Simulation summary

tetragonal Be2SnSiAs4 (I-4), missing As atom (v_As) by HSE → transition level above valence band (+1/0) 0.41 eV, transition level below conduction band (+1/0) 0.91 eV, transition level above valence band (0/-1) 0.96 eV, transition level below conduction band (0/-1) 0.35 eV
tetragonal CrRh2Zn (P4/mmm) by r²SCAN with spin–orbit coupling → magnetic anisotropy constant 0.11 MJ/m³, magnetic anisotropy energy 0.036 meV per magnetic atom
tetragonal Sr4Mg (I4/m) by r²SCAN → plasma frequency 2.43 eV, rms Fermi velocity 3.19 ×10⁵ m/s, resistivity times mean free path 30.3 ×10⁻¹⁶ Ω m², lowest plasma frequency 2.31 eV, highest plasma frequency 2.66 eV, resistivity times mean free path along best axis 25.8 ×10⁻¹⁶ Ω m²
NZP-type CsZP by r²SCAN → electron Frohlich coupling 5.54
Co3Ga (Immm) by r²SCAN with spin–orbit coupling → magnetic anisotropy constant 0.78 MJ/m³, magnetic anisotropy energy 0.074 meV per magnetic atom, magnetic anisotropy field 1.5 T, magnetic hardness parameter 0.76, bound on the energy product 337 kJ/m³
trigonal zinc monosulfide (ZnS) (P3m1), holes by r²SCAN with spin–orbit coupling → highest power factor over relaxation time (300 K) 9.7 ×10¹⁰ W/(m K² s), highest power factor over relaxation time (600 K) 28 ×10¹⁰ W/(m K² s), highest power factor over relaxation time (900 K) 48 ×10¹⁰ W/(m K² s)
orthorhombic Fr4AuI3 (Cmmm), 197Au Mössbauer spectrum by r²SCAN+rVV10 → quadrupole splitting (Au) -0.06 mm/s, field gradient Vzz (Au) -0.55 ×10²¹ V/m², field gradient's asymmetry (Au) 0.86
hexagonal Y2Ru3Ga (P63/mmc) by r²SCAN with spin–orbit coupling → orbital moments (spins along c, Ru) 0.052 μB, orbital moments (spins along c, Ga) -0.002 μB, orbital moments (spins along a, Y) -0.011 μB, orbital moments (spins along a, Ru) 0.053 μB, orbital moments (spins along a, Ga) -0.005 μB
IrAsSe (P213) by r²SCAN → field gradient Vzz (Ir) -6.98 ×10²¹ V/m², field gradient's asymmetry (Ir) 0.00, quadrupole coupling size (Ir) 138 MHz, highest NQR line (Ir) 68.9 MHz
orthorhombic Ba4RhSbO8 (Cmmm), interstitial H (H_i), growth conditions most conducive to defect formation by r²SCAN with HSE06 band edges (remark: further charges may be stable) → formation energy with Fermi level at valence band top (charge +1) -0.52 eV
monoclinic FrAuCl4 (C2/c) by r²SCAN+rVV10 → field gradient Vzz (Au) 3.80 ×10²¹ V/m², field gradient's asymmetry (Au) 0.87, quadrupole coupling size (Au) 50.3 MHz, highest NQR line (Au) 28.1 MHz
monoclinic MnVSe3 (P21/m) by r²SCAN → site moments (Mn) 4.02 μB, site moments (V) 1.80 μB
cubic Sc3Ga5O12 (Ia-3d), temperature: 300 K by r²SCAN → lattice thermal conductivity in 100 nm grains 2.3 W/(m K), isochoric heat capacity 2.92 MJ/(m³ K), heat capacity weighted anharmonic linewidth percent of frequency 4.6, cubic forces at classical thermal displacements percent of harmonic 15
tetragonal BaSrFe2O6 (P4/mmm) by r²SCAN → Curie temperature 378 K, mean field temperature 739 K, Curie Weiss temperature 739 K, magnon bandwidth 227 meV
Bi2MgTe4 (R-3m), electrons by r²SCAN with spin–orbit coupling (remark: The undoped crystal's own electrons and holes change the coefficient by 10 μV/K or more up to 10¹⁸ per cm³ at 300 K, up to 10¹⁹ at 600 K and up to 10¹⁹ at 900 K, and the second set's often at heavier doping and lower temperature too. Those values hang on the gap, and on giving electrons and holes the same relaxation time. r2SCAN usually makes a gap too narrow. HSE06 gives these bands a gap of 0.16 eV) → highest power factor over relaxation time (with a coefficient of at least 100 microvolt per K, 600 K) 5.3 ×10¹⁰ W/(m K² s)
NaC2O2 (P21/c), at 300 K by r²SCAN → lattice thermal conductivity within one 100 nm grain (a) 1.5 W/(m K), lattice thermal conductivity within one 100 nm grain (b) 1.4 W/(m K)